## rhombohedral CrMg2O8V3 (space group R-3)
r2SCAN+U and HSE06 results
electronic contribution to the dielectric constant: 4.11
ε0 − ε∞: 6.50
refr. index: 2.03
double refraction: 0.041
below-bandgap Fresnel reflectance: 0.115
αel: 18.1 Å³ per formula unit

## monoclinic vanadium fluorophosphate (space group C2/c)
r2SCAN+U and HSE06 results
electronic contribution to the dielectric constant: 3.79
ε0 − ε∞: 11.9
refr. index: 1.95
double refraction: 0.342
below-bandgap Fresnel reflectance: 0.103
αel: 9.32 Å³ per formula unit

## MgFeGaO4 (space group Imma)
HSE06 results
electronic contribution to the dielectric constant: 3.79
refr. index: 1.95
double refraction: 0.088
below-bandgap Fresnel reflectance: 0.103
αel: 8.55 Å³ per formula unit

## monoclinic O14PtSi2Sr8 (space group C2)
HSE06 results
electronic contribution to the dielectric constant: 3.36
refr. index: 1.83
double refraction: 0.038
below-bandgap Fresnel reflectance: 0.086
αel: 38.3 Å³ per formula unit

## rhombohedral yttrium(III) iodide (space group R-3)
r2SCAN and r2SCAN+rVV10 results
electronic contribution to the dielectric constant: 4.14
ε0 − ε∞: 2.62
refr. index: 2.03
double refraction: 0.104
below-bandgap Fresnel reflectance: 0.116
αel: 20.6 Å³ per formula unit

## chalcomenite (CuSeO3·2H2O)
r2SCAN and HSE06 results
electronic contribution to the dielectric constant: 2.90
ε0 − ε∞: 2.41
refr. index: 1.70
double refraction: 0.024
below-bandgap Fresnel reflectance: 0.068
αel: 10.3 Å³ per formula unit
expt.: refractive index 1.732 (chalcomenite, at 589 nm)

## Co2(TeO3)F2 (space group Pnma)
r2SCAN+U and HSE06 results
electronic contribution to the dielectric constant: 3.47
ε0 − ε∞: 5.00
refr. index: 1.86
double refraction: 0.106
below-bandgap Fresnel reflectance: 0.091
αel: 10.9 Å³ per formula unit

## tetragonal Mn2Na2O3 (space group P4_32_12)
r2SCAN+U and HSE06 results
electronic contribution to the dielectric constant: 3.45
ε0 − ε∞: 5.73
refr. index: 1.86
double refraction: 0.008
below-bandgap Fresnel reflectance: 0.090
αel: 10.1 Å³ per formula unit

## monoclinic Al6La4O15 (space group C2/c)
r2SCAN results
electronic contribution to the dielectric constant: 3.40
ε0 − ε∞: 12.7
refr. index: 1.84
double refraction: 0.018
below-bandgap Fresnel reflectance: 0.088
αel: 35.9 Å³ per formula unit

## tetragonal BaN4SrTi2 (space group P4mm)
HSE06 results
electronic contribution to the dielectric constant: 6.67
refr. index: 2.58
double refraction: 0.120
below-bandgap Fresnel reflectance: 0.195
αel: 19.1 Å³ per formula unit

## narsarsukite (Na2O11Si4Ti)
r2SCAN results
remark: has imaginary modes
electronic contribution to the dielectric constant: 2.94
refr. index: 1.72
double refraction: 0.199
below-bandgap Fresnel reflectance: 0.069
αel: 21.1 Å³ per formula unit
highest infrared-active longitudinal optical mode frequency: 1169 cm⁻¹
expt.: refractive index 1.612 (narsarsukite, at 589 nm, tetragonal)

## rhombohedral Ag3LaS3 (space group R-3)
HSE06 results
electronic contribution to the dielectric constant: 6.42
refr. index: 2.53
double refraction: 0.069
below-bandgap Fresnel reflectance: 0.188
αel: 24.7 Å³ per formula unit

## orthorhombic Nb2O10TiU (space group Fddd)
r2SCAN results
electronic contribution to the dielectric constant: 4.99
ε0 − ε∞: 32.4
refr. index: 2.23
double refraction: 0.192
below-bandgap Fresnel reflectance: 0.146
αel: 26.0 Å³ per formula unit

## triclinic S5SbSe (space group P1)
r2SCAN and r2SCAN+rVV10 results
electronic contribution to the dielectric constant: 5.77
ε0 − ε∞: 1.75
refr. index: 2.40
double refraction: 0.266
below-bandgap Fresnel reflectance: 0.170
αel: 29.0 Å³ per formula unit

## monoclinic neodymium hydroxychloride (space group P2_1/m)
HSE06 results
electronic contribution to the dielectric constant: 3.25
refr. index: 1.80
double refraction: 0.036
below-bandgap Fresnel reflectance: 0.082
αel: 7.80 Å³ per formula unit

## monoclinic CrMg2O6Sb (space group P2_1/m)
r2SCAN+U and HSE06 results
remark: has imaginary modes
electronic contribution to the dielectric constant: 3.93
refr. index: 1.98
double refraction: 0.050
below-bandgap Fresnel reflectance: 0.109
αel: 12.0 Å³ per formula unit
highest infrared-active longitudinal optical mode frequency: 805 cm⁻¹

## monoclinic Ag2Al2S3Se (space group C2)
r2SCAN results
electronic contribution to the dielectric constant: 5.47
ε0 − ε∞: 2.41
refr. index: 2.34
double refraction: 0.085
below-bandgap Fresnel reflectance: 0.161
αel: 25.2 Å³ per formula unit

## triclinic Cl13Mo6Na (space group P-1)
r2SCAN+U and r2SCAN+U+rVV10 results
electronic contribution to the dielectric constant: 4.07
ε0 − ε∞: 1.37
refr. index: 2.02
double refraction: 0.089
below-bandgap Fresnel reflectance: 0.114
αel: 57.4 Å³ per formula unit

## monoclinic GaO3Sc (space group C2/c)
HSE06 results
electronic contribution to the dielectric constant: 3.62
refr. index: 1.90
double refraction: 0.067
below-bandgap Fresnel reflectance: 0.097
αel: 6.54 Å³ per formula unit

## orthorhombic sodium nickel fluoride (space group Pnma)
r2SCAN+U and HSE06 results
electronic contribution to the dielectric constant: 2.21
ε0 − ε∞: 3.90
refr. index: 1.49
double refraction: 0.003
below-bandgap Fresnel reflectance: 0.038
αel: 3.87 Å³ per formula unit
expt.: refractive index 1.462 (at 589 nm)

## trigonal CaCoF6Sr (space group P-31c)
HSE06 results
electronic contribution to the dielectric constant: 2.05
refr. index: 1.43
double refraction: 0.029
below-bandgap Fresnel reflectance: 0.031
αel: 8.65 Å³ per formula unit

## rhombohedral Ca2O16Ti7 (space group R-3)
r2SCAN results
electronic contribution to the dielectric constant: 6.17
ε0 − ε∞: 56.8
refr. index: 2.48
double refraction: 0.070
below-bandgap Fresnel reflectance: 0.181
αel: 39.3 Å³ per formula unit

## tetragonal Ni2O8SrV2 (space group I4_1cd)
HSE06 results
electronic contribution to the dielectric constant: 4.19
refr. index: 2.05
double refraction: 0.022
below-bandgap Fresnel reflectance: 0.118
αel: 19.0 Å³ per formula unit

## tetragonal CrF6Nb (space group I4/mmm)
r2SCAN+U and HSE06 results
remark: has imaginary modes
electronic contribution to the dielectric constant: 2.17
refr. index: 1.47
double refraction: 0.002
below-bandgap Fresnel reflectance: 0.036
αel: 9.19 Å³ per formula unit
highest infrared-active longitudinal optical mode frequency: 684 cm⁻¹